Calculated properties

Calculations on $\mathrm{Ne_{In}}$ in zinc-blende InP [F$\bar{4}$3m, #216] with the study of a defect in DD-RSH-CAM (with r2SCAN+rVV10's lattice and size correction) yield a distance of the deepest charge transition level from the closer band edge, calculated with DD-RSH-CAM of 0.26 eV.